Simulation summary

compound  method  energy relative to the starting structure [eV]
structure no. 843798 of silicon in the −1 charge state, with addition of 3 boron and 1 gallium and removal of 3 silicon atom(s)  Ours   (PBEsol)  -0.95